crystal & case & functional & remark & result \\
\hline
*CH$_{2}$CH → *C$_{2}$H$_{2}$ + *H on the Al/Co-terminated CoAl(110) facet & - & rev-vdW-DF2 & this method missed its lab check & E$_{a}$ from the adsorbed reactant 0.49 eV \\
H-transfer step from adsorbed AlH$_{3}$F to the W(110) surface, AlH$_{3}$F* → AlH$_{2}$F* + H* & - & optB88-vdW//rev-vdW-DF2 & the same calculation in rev-vdW-DF2 missed its lab check & E$_{a}$ from the adsorbed reactant 0.07 eV \\
CH$_{3}$O* → HCHO* + H* step on the Al-terminated γ-TiAl(110) slab & - & r²SCAN+rVV10//rev-vdW-DF2 & the same calculation in rev-vdW-DF2 missed its lab check; the slab's lower magnetic state isn't used & E$_{a}$ from the adsorbed reactant 1.46 eV \\
reaction (MeCp)* → cyclo[C(CH2)CHCHCHCH]* + H* on Pt(111) & - & rev-vdW-DF2 & this method missed its lab check & E$_{a}$ from the adsorbed reactant 0.77 eV \\
*AlI$_{2}$ → *AlI + *I on the Al/Sc-terminated Al$_{3}$Sc(111) facet & - & optB88-vdW//rev-vdW-DF2 & the same calculation in rev-vdW-DF2 missed its lab check & E$_{a}$ from the adsorbed reactant 0.09 eV \\
dissociation of Si(CH$_{3}$)$_{2}$(OC(CH$_{3}$)(CHC(CH$_{3}$)(O)))* into acac* and Si(CH$_{3}$)$_{2}$* on the Ir(111) surface & acac: acetylacetonate & rev-vdW-DF2 & this method missed its lab check & E$_{a}$ from the adsorbed reactant 0.69 eV \\
the reaction Al(CH3CH(CH2)CH3)(Me-amd)* → Al(CH3CH(CH2)CH3)* + Me-amd* on Al/Ni-terminated NiAl(110) & Me-amd: N,N'-dimethylacetamidinate & rev-vdW-DF2 & this method missed its lab check; the saddle has no imaginary mode on a rigid slab & E$_{a}$ from the adsorbed reactant 0.63 eV \\
CH$_{3}$C(O)NC* dissociation into CH$_{3}$CO* and CN* on Rh(111) & - & rev-vdW-DF2 & this method missed its lab check & E$_{a}$ from the adsorbed reactant 1.03 eV \\
H atom transfer from adsorbed CH$_{2}$ to the Al-terminated Al$_{3}$Ti(110) surface, leaving CH* & - & rev-vdW-DF2 & this method missed its lab check & E$_{a}$ from the adsorbed reactant 0.62 eV \\
the reaction SiBr4* → SiBr3* + Br* on Si-terminated Mo3Si(110) & - & rev-vdW-DF2 & this method missed its lab check; DFT didn't follow the whole path & E$_{a}$ from the adsorbed reactant 0.09 eV; energy of the activated complex relative to the reactant in the gas phase -0.57 eV \\
H atom transfer from adsorbed CH$_{3}$CC to the Si-terminated CoSi$_{2}$(111) surface, leaving CH$_{2}$CC* & - & RPBE//rev-vdW-DF2 & - & E$_{a}$ from the adsorbed reactant 1.59 eV \\
CH$_{3}$OH* → CH$_{3}$* + OH* on Si-terminated IrSi(011) (lattice parameters b < a < c) & - & RPBE//rev-vdW-DF2 & - & E$_{a}$ from the adsorbed reactant 1.16 eV; energy of the activated complex relative to the reactant in the gas phase 0.77 eV \\